First-principles data

formula	space group	case	method	remark	result
beta-silicon nitride	-	Mn replacing Si, charge 0, spin 3/2, about Cs symmetry, nucleus: N with 2 Si at 1.75 Å and 1 Mn at 1.80 Å, 1.8 Å from the atom with the most spin	r2SCAN on HSE06 geometries	-	e²Qq/h (¹⁴N) -1.62 MHz; atomic spin population (Voronoi partitioning) 0.008 electrons
wurtzite GaN	P63mc	Co on Ga's site, charge -1, spin 3/2, about C3v symmetry, nucleus: N with 4 Ga at 1.93 to 1.96 Å, 4.92 Å from the atom with the most spin, mean of 6 alike	r2SCAN on HSE06 geometries	-	e²Qq/h (¹⁴N) -0.19 MHz; atomic spin population (Voronoi partitioning) 0.005 electrons
monoclinic HfO2	P21/c	interstitial H next to interstitial N, charge +1, spin 1/2, about C1 symmetry, nucleus: N with 1 H at 1.05 Å, 1 O at 1.35 Å and 4 Hf at 2.18 to 2.83 Å, part of the defect and with the most spin	HSE06	this charge is never the stable one; the sign means little, as η is near 1	e²Qq/h (¹⁴N) -4.81 MHz; asymmetry parameter η 0.98
h-BN	P63/mmc	vacancy of N next to interstitial H, at the measured lattice, charge +1, spin 1/2, about Cs symmetry, nucleus: N with 3 B at 1.39 to 1.47 Å, 1.39 Å from the atom with the most spin, mean of 2 alike	r2SCAN on HSE06 geometries	this charge is never the stable one	e²Qq/h (¹⁴N) 0.43 MHz; atomic spin population (Voronoi partitioning) 0.025 electrons
wurtzite AlN	P63mc	Al on N's site, charge +1, spin 3/2, about C3v symmetry, nucleus: N with 4 Al at 1.86 to 1.91 Å, 3.19 Å from the atom with the most spin, mean of 6 alike	HSE06	the sign means little, as η is near 1	e²Qq/h (¹⁴N) -0.34 MHz; asymmetry parameter η 0.96
sinoite (disilicon dinitride oxide)	-	Fe replacing Si, charge 0, spin 2, about C1 symmetry, nucleus: N with 2 Si at 1.73 Å and 1 Fe at 1.81 Å, 1.81 Å from the atom with the most spin	DD-PBE0 on HSE06 geometries	the sign means little, as η is near 1	e²Qq/h (¹⁴N) 2.42 MHz
silicon	-	Sb–N complex (Sb_Si–Nᵢ), charge +1, spin 1/2, about Cs symmetry, nucleus: N with 3 Si at 1.73 to 1.77 Å, part of the defect, 1.73 Å from the atom with the most spin	HSE06	sensitive to the k-mesh	e²Qq/h (¹⁴N) -2.57 MHz; asymmetry parameter η 0.59; atomic spin population (Voronoi partitioning) 0.022 electrons; s-orbital spin population in the atom's PAW sphere 0.001 electrons; p contribution to the site's PAW-sphere spin magnetisation 0.009 electrons